DFT results

A (010)-oriented surface of marcasite-type iron diselenide (Pnnm, No. 58) (thickness t = 8.7 Å) was studied in r2SCAN+rVV10 (remark: doubtful), where its electron affinity χ equals 5.03 eV.
A (111)-oriented surface of gold (Au) (thickness t = 14.2 Å) was studied in DFT-r2SCAN, where its nearest-neighbor distance averaged over all atoms equals 2.907 angstrom, its separation of the film's two opposite outermost atomic planes equals 11.91 angstrom and its smallest interatomic separation equals 2.897 angstrom.
Within DFT-PBEsol, copper disulfide (CuS2) (Pnnm, No. 58) (remark: doubtful: it includes the strain energy of another functional's geometry) is found to have a formation energy from the elements of -0.18 eV per atom.
Within DFT-PBEsol, ordered In0.2Ga0.8P0.4Sb0.6 (Imm2, No. 44) is found to have a formation energy from the elements of -0.15 eV per atom.
Within DFT-PBEsol, a substitutional Nb impurity at the Ta site (Nb_Ta) in Ge2 Si2 Ta1 Ti1 (C2, No. 5) (on 1 of 6 sublattice sites) is found to have an average DOS within approximately ±0.4 eV of the Fermi level of 0.308 states/eV per atom.
Within PBE0, N substituting for O (4-fold site) in Ni3SO6 (R3) (1 in 24) (remark: not the ground state) is found to have a theoretical max. energy gap near E_F of 2.290 eV, a theoretical E_LUMO − E_HOMO of 2.290 eV, a net spin magnetisation per cell of 23 Bohr magnetons and a maximum local spin moment of 1.709 Bohr magnetons.
A (100)-oriented surface of Li2 Mg1 (Cmcm, No. 63) (thickness t = 12.2 Å) was studied in DFT-r2SCAN, where its specific surface energy equals 0.63 J m⁻².
Sb substituting for Ge in Ge2SiN4 (I-42d) (1 in 8) was studied in DFT-PBEsol, where its lattice parameter along the a axis equals 6.840 angstrom, its lattice parameter c equals 6.617 angstrom, its mean distance between the dopant and its 4 nearest neighbours equals 2.081 angstrom and its per-atom volume change ΔV/V_0 equals 3.337 %.
A (111)-oriented surface of lithia (Li2O) (Fm-3m, No. 225) (thickness t = 5.3 Å) was studied in DFT-r2SCAN, where its nearest-neighbor distance averaged over all atoms equals 1.971 angstrom, its separation of the film's two opposite outermost atomic planes equals 3.917 angstrom and its smallest interatomic separation equals 1.966 angstrom.
Within HSE06@PBE, a 2D form of ordered WS1.5Se0.5 (Cm, No. 8) (2 ML) is found to have a theoretical bandgap energy of 1.87 eV.
Within r2SCAN+D4, a neutral As vacancy (V_As) (site 3 of 6) in ordered In0.5Ga0.5As (P3m1, No. 156) (48 atoms per supercell) (remark: doubtful: the moment doesn't fit the electron count, so bands are partly filled on this k-mesh) is found to have a net spin magnetisation per cell of 0.763 Bohr magnetons and a maximum local spin moment of 0.044 Bohr magnetons.
Experiment gives undoped Cu2O (Pn-3m) a band gap of 2.1 eV (298 K). Within LDA+U, a neutral O vacancy (V_O) in cuprite copper(I) oxide (24 atoms per supercell) is found to have a theoretical max. energy gap near E_F of 1.185 eV and a theoretical E_LUMO − E_HOMO of 1.185 eV.
Within HSE06@PBE, a (10-11)-oriented surface of lonsdaleite (carbon) (P63/mmc, No. 194) (slab thickness 4.8 Å, H-passivated) is found to have an ionisation energy of 4.56 eV.
A sheet of alpha-SnSe (Pnma) (2 layers) was studied in optB88-vdW (remark: doubtful), where its harmonic average of the effective mass of holes over crystal directions equals 0.310 m_e.
Within RPBE, a (001) thin film of manganese phosphide (MnP) (t ≈ 9 Å, outermost P atoms replaced with B) is found to have an average DOS within approximately ±0.2 eV of the Fermi level of 0.763 states/eV per atom, a spin polarization near E_F of -26.33 % and a maximum local spin moment of 2.139 Bohr magnetons.
Within PET-MAD-S 1.6 (machine-learned potential), ordered K2Se1.5S1.5 (P1, No. 1) is found to have an incompressibility of 17 GPa.